DFT results

compound, system, functional, remark, initial-state O 1s core-level binding energy shift relative to the O average in the defect-free film [eV], defect-induced initial-state shift in the O 1s binding energy of the same atom [eV]
amorphous indium zinc oxide with an atomic In:Zn ratio of 5:1, "O atom (bonded to 2 In and 1 Zn; 2.77 Å from the defect) at an O vacancy holding one H (charge +1; as H on metal; the missing O was bonded to 1 In and 2 Zn; nearest metals In at 1.8 Å, Zn at 2.1 Å, Zn at 2.7 Å, In at 3.6 Å and In at 3.6 Å)", r2SCAN, "not checked against measurements; a learned potential made the glass; without the cell's charged background, about 0.2 eV higher per unit of positive charge; with the core hole its sign may differ", -0.36, 0.04
amorphous In-Ga-Zn-O (In:Ga:Zn = 2:1:2), "O atom (bonded to 2 In and 2 Zn; 3.00 Å from the defect) at an O vacancy (charge 0; the missing O was bonded to 3 In and 1 Ga; nearest metals Ga at 1.6 Å, In at 1.9 Å, In at 2.4 Å, In at 2.4 Å and Ga at 3.5 Å)", r2SCAN, not checked against measurements; a learned potential made the glass; with the core hole its sign may differ, 0.12, -0.04